Simulation summary

With transition-state theory on rev-vdW-DF2//r2SCAN+rVV10, we obtain for (cyclopentadienyl)tris(dimethylamido)hafnium adsorbed on a full inhibitor layer of acetic acid (bound by AcOH + OH* → C2H3O2* + H2O; 3.4 per nm²), less one molecule per cell, on amorphous SiO$_2$ film surface with an areal OH density of 4.1/nm² (1.45 nm² supercell) (remark: not checked against measurements; one patch of a glass that a learned potential made; the slab has a lower form; with estimated vibrations) a k$_B$ T² d ln k$_{des}$/dT for molecular desorption at 250 °C of 0.68 eV, a log10 of the first-order rate constant for molecular desorption in s⁻¹ at 150 °C of 11.0 and a log10 of the first-order rate constant for molecular desorption in s⁻¹ at 250 °C of 12.5.